Simulation summary

With MACE-MPA-0 (machine-learned potential), we obtain for TaTiN2 (space group Imm2) (Imm2 order with 75% unlike pairs) a configurational energy relative to the ordered Imm2 structure containing 62% unlike pairs of 9.177 meV/atom.